Calculated properties

With r2SCAN meta-GGA, we obtain for Mo3Pd [Pm-3n] a bulk modulus of 262 GPa.
Calculations on Sr2CaI6 [C2/m] with PET-OMat-S+D3(BJ) (machine-learned potential) yield a bulk modulus of 13 GPa.
With DFT (PBEsol), we obtain for SrAuAs [P6_3/mmc] (in the unit cell of SrAuP) a bulk modulus of 91 GPa.
With MACE-MPA-0 (machine-learned potential), we obtain for CaAg2SnSSe3 [P1] a bulk modulus of 24 GPa.
With MACE-MPA-0 (machine-learned potential), we obtain for Ca3SO6 [R-3] (in the unit cell of Ca3SeO6) a bulk modulus of 74 GPa.
With r2SCAN meta-GGA, we obtain for MgSc2SiO6 [R-3] a bulk modulus of 158 GPa.
With MACE-MPA-0 (machine-learned potential), we obtain for LiYbCd [P-6m2] a bulk modulus of 23 GPa.
With DFT (PBEsol), we obtain for CaPtPdGe2 [I-4m2] a bulk modulus of 102 GPa.